1. HfZrO4 (Pc), Al on Zr's site next to Y on Hf's site, polar orthorhombic phase, Hf and Zr in alternate (001) planes, charge -1, spin 1/2, about C1 symmetry, nucleus: O with 1 Al at 1.92 Å, 1 Zr at 2.40 Å and 1 Y at 2.43 Å, with the most spin: PBEsol on HSE06 geometries (remark: this charge is never the stable one) Fermi contact hyperfine coupling a$_{iso}$ of ¹⁷O -26.9 MHz, ¹⁷O anisotropic hfi parameter (A∥ − a)/2 -93.6 MHz, ¹⁷O nuclear quadrupole coupling e²Qq/h -9.49 MHz, spin density integrated over the atom's Voronoi cell 0.626 electrons
2. gas-phase intermediate on the protolysis route from SiCl(NH$_{2}$)$_{3}$ + NH$_{3}$ to Si(NH$_{2}$)$_{4}$ + HCl, singlet spin state, no reacting bonds other than H–N (old) and Si–N (new): PW6B95-D3(BJ)//ωB97X-D3(BJ) (remark: not checked against measurements) H − H(separated reactants) at 298 K 9.1 kJ/mol
3. reaction SiH(CH$_{3}$)$_{2}$-OSiH$_{3}$ + OH⁻ (aqueous Si–O cleavage, cluster model for silylated oxides or low-k films), explicit solvation by 3 further H2O, 1 mol dm⁻³ etchant, by an associative mechanism: DLPNO-CCSD(T)/CBS//B3LYP-D4 plus ωB97M-V/SMD solvation (remark: this method missed its lab check; the change with temperature is unreliable) log10(k$_{Eyring}$/s⁻¹) per bond at 80 °C with 1 mol/L etchant 2.3
4. W (#229), surface step with line direction [010] on the (100) plane, vicinal model: unreconstructed (501), single-height steps, terrace width = 7.9 Å: LDA on rescaled PBEsol geometries (remark: such dipoles came out smaller than the few measured ones) step-edge dipole p$_{step}$ per unit cell along the step (positive if the work function drops) 0.061 D
5. monoclinic HfO2 (P21/c), S on O's site next to Ti on Hf's site, charge -2, spin 1, on the O site with 3 Hf at a mean 2.08 Å, about C1 symmetry, nucleus: O with 3 Hf at 2.10 to 2.19 Å and 1 Ti at 2.28 Å, 2.28 Å from the atom with the most spin: PBEsol on HSE06 geometries Fermi contact hyperfine coupling a$_{iso}$ of ¹⁷O 2.11 MHz, ¹⁷O anisotropic hfi parameter (A∥ − a)/2 -0.73 MHz, spin density integrated over the atom's Voronoi cell 0.030 electrons
6. surface reaction CH$_{3}$OH(ads) → CH$_{2}$OH(ads) + H(ads) on Cp-covered Mo(321) (2.4 Cp nm⁻²), 1.67 nm² surface supercell: harmonic transition-state theory on RPBE//rev-vdW-DF2 (remark: the layer has a lower arrangement that the search missed) log10 k$_{b}$ (s⁻¹ per site, unit coverages) at 300 °C 2.7
7. amorphous InGaZnO$_{4}$ bearing OH, reconstructed and then loaded with 5.2 HF per square nanometre, recoil ejection of ZnF from the surface, ZnF (bridging ligands included) given a 10.98 eV kick normal to and out of the surface, 3 Zn-O, 1 Zn-F and 1 F-Zn bonds to the surface, Zn lying 3.80 Å below the top atom, 1.16 nm² lateral cell, 0 K, one MD run: r2SCAN molecular dynamics (remark: may be off, as the trajectory didn't conserve energy well; a learned potential made the glass) potential energy change at 101.79 fs 5.37 eV, potential energy change at 124.11 fs 6.05 eV, potential energy change at 148.11 fs 5.74 eV, potential energy change at 179.61 fs 6.14 eV, potential energy change at 212.39 fs 6.52 eV, potential energy change at 263.39 fs 6.45 eV
8. a-InGaO (In:Ga = 1:2), O atom (bonded to 1 In and 2 Ga; 2.24 Å from the defect) at an O vacancy holding one H (charge -1; as H on metal; the missing O was bonded to 3 Ga; nearest metals Ga at 1.6 Å, In at 2.2 Å, Ga at 2.3 Å, Ga at 2.9 Å and Ga at 3.4 Å): HSE06 on r2SCAN geometries (remark: such values missed their lab check; a learned potential made the glass; metals trap two of the electrons, and in HSE06 such forms are almost never as stable as charge +1) C_Q (e²qQ/h) of ¹⁷O 6.62 MHz
9. P at a subsurface interstitial site of Si-terminated ZrSi$_{2}$(021), c < a < b setting, P coverage 1.6 nm⁻², lowest-energy site at depth ≤ 2.58 Å: BEEF-vdW on rescaled rev-vdW-DF2 geometries (remark: the same calculation in rev-vdW-DF2 missed its lab check on pure metals; a whole plane shifted sideways, so it may depend on the slab's size; metastable, as a structure with a displaced host atom lies over 1 eV lower) energy change on absorbing one phosphorus atom from PH$_{3}$ gas, leaving 3/2 H$_{2}$ in the gas phase (negative if energy is released) 2.28 eV, energy difference ΔE with respect to P at the surface adsorption site 3.68 eV
10. clean Rh(111) surface, C atom (in C2H6Al; bonded to 3 H and Al) of the adsorbed product of the step AlMe3 → AlMe2* + Me*, adsorbate coverage of 1.01 per nm²: PBEsol ΔSCF on r2SCAN+rVV10 geometries (remark: its lab check passed, but had no case like this; the product may have lower forms) C 1s binding energy (referenced to the Fermi level, calibrated to one measured line) 283.48 eV
11. InGaZnO4 (R3m) with Br on 2.78% of the O sites (1.4×10²¹ cm⁻³), crystal with Ga and Zn in separate layers, periodic array of neutral dopants, site beside 1 Ga and 3 Zn, at the undoped r2SCAN lattice, site symmetry m, no spin-orbit coupling: HSE06 on r2SCAN geometries (remark: this method missed its lab check) E$_{F}$ relative to the VB edge 4.348 eV, increase in the optical gap ΔE$_{g}$,opt 1.365 eV, electron optical effective mass 0.442 m_e, unscreened free-carrier plasma energy 2.06 eV
12. the gas-phase protolysis Pt(CH3)3Cp + CH3OH → Pt(CH3O)(CH3)3 + CpH: r2SCAN-D4//ωB97X-D3(BJ) (remark: the same calculation in ωB97M-V missed its lab check on activation energies; the saddle lies below the separated products) H(TS) − H(separated reactants) at 298 K on the singlet (S = 0) surface 57.3 kJ/mol
13. α-cristobalite SiO$_{2}$(101) slab with single (Q3) silanols at a coverage of 4.9 nm⁻², O atom (in C4H12NO3Si; bonded to 2 O; accepting an H bond from O) of the adsorbed product of the step O-SiH2(NEt2)* + O3 → O-SiH2(NEtCHMe-OOOH)* (earlier: SiH2(NEt2)2 binds at O-H and loses NEt2 as HNEt2), adsorbate coverage of 0.61 per nm²: PBEsol ΔSCF on r2SCAN+rVV10 geometries (remark: not checked against measurements; the product may have lower forms; less sure, as electrons probably drifted into a level that the hole pulls down) O 1s CLS vs. O bonded to 2 O in gas-phase O$_{3}$ -6.60 eV
14. O vacancy with 2 H atoms added near the interface between amorphous SiO$_{2}$ and β-Ga$_{2}$O$_{3}$($\bar{2}$01), 1.0 Å deep, β-Ga$_{2}$O$_{3}$ side of interface 1: HISS (remark: one site in one model; the passivant doesn't stay bonded at the defect; includes a wider rearrangement of the stack; not checked against measurements) binding energy (positive if bound) relative to 2 free H atoms (Fermi level at the VBM of β-Ga2O3) 11.09 eV, binding energy (positive if bound) relative to 2 free H atoms (Fermi level at mid-gap of β-Ga2O3) 5.74 eV
15. bare Co(0001) surface, ordered monolayer of the alcohol C12H26O (R-OH → RO* + ½ H2, R = dodecyl), areal density 5.44 nm⁻², 2-molecule supercell: optB88-vdW on rev-vdW-DF2 geometries (remark: not checked against measurements; noisy by about 0.05 eV) bare-substrate work function 5.24 eV
16. Zn$_{3}$MgSe$_{4}$ (#215), iridium replacing zinc (Ir$_\text{Zn}$), ordered alloy: DD-RSH-CAM free-to-bound emission linewidth at room temperature (electron capture in charge state +1) 0.38 eV